DFT results

formula & symmetry & system & method & remark & result \\
\hline
SnPbYI$_{7}$ & Cm & - & PBEsol & - & lowest optical phonon at the zone centre (negative if imaginary) 14.34 cm⁻¹; mean electronic relative permittivity 6.462; long-wavelength refractive index (mean over directions) 2.542 \\
Pd$_{5}$ZnAs & P4/mmm & constrained to the Pd$_{5}$ZnP lattice & PET-OMat-S (machine-learned potential) & - & lowest optical phonon at the zone centre (negative if imaginary) 89.18 cm⁻¹ \\
Ga3AlAsSb3 & Pmm2 & -1.2% biaxial strain in the (100) plane & SevenNet-0 (machine-learned potential) & - & lowest optical phonon at the zone centre (negative if imaginary) 53.02 cm⁻¹ \\
Al$_{4}$GeSnO$_{10}$ & Amm2 & - & r²SCAN & - & lowest optical phonon at the zone centre (negative if imaginary) 141.7 cm⁻¹; mean electronic relative permittivity 3.224; long-wavelength refractive index (mean over directions) 1.796 \\
ZrReSeTe$_{3}$ & P3m1 & - & r²SCAN+rVV10 & - & lowest optical phonon at the zone centre (negative if imaginary) 20.22 cm⁻¹ \\
GeBi$_{4}$Te$_{7}$ & P$\bar{3}$m1 & - & LDA & - & lowest optical phonon at the zone centre (negative if imaginary) 19.06 cm⁻¹ \\
B2Al2N3As & Pmm2 & - & r²SCAN & - & lowest optical phonon at the zone centre (negative if imaginary) -292.6 cm⁻¹ \\
Ta3FeRh2 & P4/mmm & on the lattice of Hf3FeRh2 & SevenNet-0 (machine-learned potential) & doubtful: it relaxed to a cell whose proportions differ from the given one's by over 8% & lowest optical phonon at the zone centre (negative if imaginary) -56.87 cm⁻¹ \\